At the r²SCAN+rVV10 level, the (101) surface plane of ordered Mg₀.₅Zn₀.₅SnAs₂ (I4̄) (top layer half a plane of Zn, then As and Sn and, on the other side, top layer half a plane of Zn, then As and Mg) shows a mean surface energy of 0.91 J/m² and a mean tensile surface stress averaged over directions of 1.0 N/m.